Compound  Space group  Theory  Result
Y2BiO2  I4/mmm  r2SCAN meta-GGA  B_0 76 GPa
SnZn2GeP4  I-4  r2SCAN meta-GGA  r2SCAN Boltzmann-transport lattice thermal conductivity κ_l along the best-conducting direction at 300 K 32.72 W/mK